Calculated properties

DFT-r2SCAN gives CrB-type YGe (Cmcm) (-3.6% uniaxial strain along [100], other dimensions held) a mean distance to the nearest neighbour of 2.801 Å, a shortest distance from Ge to its first shell of neighbours of 2.682 Å and a longest distance from Ge to its first shell of neighbours of 3.164 Å.
DD-RSH-CAM predicts that Na<sub>2</sub>BeGeSe<sub>3</sub>S (P1, triclinic) ((001)-plane biaxial strain: +0.75%) has a calculated smallest direct gap of 3.814 eV.